Calculated properties

[DFT (LDA)] SrAuSb (P-6m2), +1.6% uniaxial strain along [11-20]: density of states within about 0.2 eV of the Fermi level = 0.176 states/eV per atom
[PET-MAD-S 1.6 (machine-learned potential)] FeSi (iron monosilicide) (Pm-3m, No. 221), (001) biaxial strain, ε_∥ = +3%, ε_⊥ = 0: energy relative to the unstrained cell = 28.16 meV/atom, mean in-plane stress, positive in tension = 13.77 GPa
[DFT (LDA)] ZnSnSe (P3m1): bulk modulus = 63 GPa
[DFT-HSE06] Ga2AlP2As (P-3m1), on the lattice of In2AlP2As: density of states within about 0.2 eV of the Fermi level = 0.326 states/eV per atom
[mBJ] ordered Hg₀.₂₅Mg₀.₇₅Se (P-43m, No. 215): mean electron effective mass = 0.23 m_e
[optB86b-vdW] TaW2Nb (Pm): density of states within about 0.2 eV of the Fermi level = 0.706 states/eV per atom, mean Fermi velocity = 5.842 10⁵ m/s
[DFT-PBEsol] CsNbBr6 (R-3m) (remark: without LO-TO splitting): highest zone-center phonon frequency = 243 cm-1
[r2SCAN-L] ordered Si₀.₅Ge₀.₂₅Sn₀.₂₅ (R3m, No. 160), (0001) biaxial strain, ε_∥ = +2.4%, ε_⊥ = 0: density of states within about 0.2 eV of the Fermi level = 0.028 states/eV per atom, energy relative to the unstrained cell = 11.74 meV/atom, mean in-plane stress, positive in tension = 3.555 GPa
[rSCAN] Zr2Si (P63/mmc) (remark: doubtful: it includes the strain energy of another functional's geometry): formation energy = -0.65 eV/atom; vs measured: Zr2Si (I4/mcm): formation enthalpy -210 kJ/mol (298 K)
[DFT-r2SCAN] AlGa₅P₂Sb₄ (P3m1, No. 156): formation energy = -0.26 eV/atom
[DFT-PBEsol] ScTlF₆ (R-3, No. 148) (remark: without LO-TO splitting): highest zone-center phonon frequency = 581 cm-1
[HISS+SOC] InGaAs2 (I-42d): calculated smallest direct gap = 0.984 eV; vs measured: Ga0.5In0.5As (alloy, F-43m): band gap 0.81 eV
[vdW-DF-C09] IrBaSiO₆ (P312, No. 149): calculated band gap = 0.00 eV
[DFT-r2SCAN] A15 SnZr₃: density of states within about 0.4 eV of the Fermi level = 1.213 states/eV per atom, highest zone-centre vibration of the computed cell = 238.9 cm⁻¹
[r2SCAN+SOC] ZnCuSr₂ (R3m, No. 160), ε_[11-20] = +2.4%, uniaxial: density of states within about 0.2 eV of the Fermi level = 0.674 states/eV per atom, mean Fermi velocity = 5.140 10⁵ m/s
[DFT-HSE06] Co2NiCu3Sn6 (R-3), at 12 GPa: density of states within about 0.4 eV of the Fermi level = 0.358 states/eV per atom
[TM] CoNiAg4 (P4/mmm) (remark: doubtful: it includes the strain energy of another functional's geometry): formation energy = 0.26 eV/atom
[B3PW91] HfK₂TeO₆ (Fm-3m, No. 225), ε_[001] = -2.4%, uniaxial: calculated smallest direct gap = 4.674 eV
[DFT-PBEsol] In₃MgBa (I-4m2, No. 119), (001) biaxial strain, ε = -0.5%: volume = 28.4 Å³/atom
[PET-OMat-S (machine-learned potential)] InGa4AsBi4 (R3m): elastic constant C44 = 15.84 GPa, Poisson's ratio (Hill average) = 0.288, longitudinal speed of sound in a polycrystal = 2.982 km/s, transverse speed of sound in a polycrystal = 1.627 km/s, elastic Debye temperature = 168.3 K
[DFT-PBEsol] Sc2CSe (P63/mmc), on the lattice of Y2CSe: density of states within about 0.2 eV of the Fermi level = 0.093 states/eV per atom
[HSE12] B2 AlIr: volume = 13.2 Å³/atom
[DFT-r2SCAN] Na₂KCsSe₂ (P4mm, No. 99): hole mass (harmonic mean over directions) = 1.246 m_e
[HSE12] Ge₄Si₃C (Pm, No. 6), (100) biaxial strain, ε_∥ = -3.6%, ε_⊥ = 0: density of states within about 0.2 eV of the Fermi level = 0.053 states/eV per atom, energy relative to the unstrained cell = 39.37 meV/atom, mean in-plane stress, positive in tension = -10.18 GPa